* monoclinic PbSnAu2Cu2O4 (No. 5): HISS+SOC calculated band gap 1.74 eV